With r2SCAN, we obtain for MnFe3P2 (space group Pm) a formation energy from the elements of -0.40 eV/atom.
Calculations on C14H12N2NiO2 (space group #14) with r2SCAN+rVV10 yield a formation energy from the elements of -0.15 eV/atom.
With r2SCAN, we obtain for VFe2Ni intermetallic (space group #123) a formation energy from the elements of -0.10 eV/atom.
With r2SCAN+rVV10, we obtain for SrAcAsSe (space group #160) a formation energy from the elements of -2.02 eV/atom.
Calculations on Zn2(O2)F4 (space group #8) with r2SCAN+rVV10 yield a formation energy from the elements of -1.91 eV/atom.
With r2SCAN, we obtain for Ti3Ni2Au3 intermetallic (space group #189) a formation energy from the elements of -0.46 eV/atom.
With r2SCAN, we obtain for PtAg4 (space group R-3m) a formation energy from the elements of -0.03 eV/atom.
Calculations on C2H10N2Nd2O16S4 (space group #2) with r2SCAN+rVV10 yield a formation energy from the elements of -1.50 eV/atom.
Calculations on SrIrO3 (space group P63/mmc) with r2SCAN yield a formation energy from the elements of -1.74 eV/atom.
Calculations on CaPd6Au2 (space group P42/mnm) with r2SCAN yield a formation energy from the elements of -0.30 eV/atom.
Calculations on LaNi2RuGa4 intermetallic (space group #166) with r2SCAN yield a formation energy from the elements of -0.49 eV/atom.
With r2SCAN+rVV10, we obtain for BaLaAgTe2Se (space group #63) a formation energy from the elements of -1.67 eV/atom.
Calculations on BaCu2As4 (barium copper arsenide) (space group #70) with r2SCAN yield a formation energy from the elements of -0.47 eV/atom.
With r2SCAN, we obtain for Bi5Ga2O12 (bismuth gallium oxide) (space group #12) a formation energy from the elements of -1.36 eV/atom.
Calculations on Na3BP2 (space group #14) with r2SCAN yield a formation energy from the elements of -0.47 eV/atom.
With r2SCAN, we obtain for Ag2CuTe2S6 (space group C2/m) a formation energy from the elements of 0.00 eV/atom.
Calculations on Rb2CuHgCl6 (rubidium copper mercury chloride) (space group #139) with r2SCAN+rVV10 yield a formation energy from the elements of -1.45 eV/atom.
With r2SCAN, we obtain for KAlP (potassium aluminum phosphide) (space group #12) a formation energy from the elements of -0.62 eV/atom.
With r2SCAN, we obtain for MoSi2-type Zr2Pd (space group #139) a formation energy from the elements of -0.49 eV/atom.
With r2SCAN, we obtain for Ca2FeAuN (calcium iron gold nitride) (space group #123) a formation energy from the elements of -0.74 eV/atom.
With r2SCAN, we obtain for LaRhZn2 intermetallic (space group #59) a formation energy from the elements of -0.54 eV/atom.
With r2SCAN, we obtain for Na2HF (space group R-3m) a formation energy from the elements of -1.61 eV/atom.
Calculations on NaGdCu2F8 (sodium gadolinium copper fluoride) (space group #97) with r2SCAN+U yield a formation energy from the elements of -2.93 eV/atom.
With r2SCAN+U, we obtain for LiPuO4 (space group P21/c) a formation energy from the elements of -2.30 eV/atom.